Computed values

Compound & Symmetry & Case & Theory & Remark & Highest-frequency Γ mode without LO–TO splitting [cm^-1] \\
\hline
trigonal Ga4TeSeS2 & No. 156 & - & PBE+D3(BJ) & without LO-TO splitting & 328 \\
HfSnTe4 & Imma & - & MACE-MPA-0 (machine-learned potential) & without LO-TO splitting & 144 \\
trigonal MgCd2ZnS4 & No. 156 & - & MACE-MPA-0+D3(BJ) (machine-learned potential) & without LO-TO splitting & 358 \\
orthorhombic Pb4TeSeS2 & No. 42 & - & SevenNet-0 (machine-learned potential) & without LO-TO splitting & 205 \\
tetragonal Sb2POI & No. 129 & - & SevenNet-0 (machine-learned potential) & without LO-TO splitting & 399 \\
trigonal CdHgS2 & No. 156 & +2% uniaxial strain along [0001], other dimensions held & Stillinger-Weber (force field) & without LO-TO splitting & 364 \\
cubic Ba3CaBr8 & No. 221 & - & DFT (PBE) & without LO-TO splitting & 127 \\
rhombohedral GaB12C2 & No. 166 & - & PET-OMAD-S (machine-learned potential) & without LO-TO splitting & 1060 \\
rhombohedral LaYAl2O6 & No. 155 & - & MACE-MPA-0 (machine-learned potential) & without LO-TO splitting & 731 \\
trigonal TiMoN2 & No. 164 & - & MACE-MPA-0 (machine-learned potential) & without LO-TO splitting & 547 \\
NaBiSe2 & R-3m & - & DFT (PBEsol) & without LO-TO splitting & 167 \\
cubic Ir3ZnN & No. 221 & - & PET-OMat-S (machine-learned potential) & without LO-TO splitting & 285 \\
tetragonal La2AgCuAs4 & No. 115 & - & MACE-MPA-0 (machine-learned potential) & without LO-TO splitting & 174 \\
rhombohedral InAl4N5 & No. 166 & -0.75% biaxial strain in the (0001) plane & DFT (PBEsol) & without LO-TO splitting & 798 \\
GeBr2 & - & isolated sheet & PET-OMAD-S (machine-learned potential) & without LO-TO splitting & 210 \\
In2AlSbAs2 & I-4m2 & -3% biaxial strain in the (001) plane, other dimensions held & PET-OMat-S (machine-learned potential) & without LO-TO splitting & 341 \\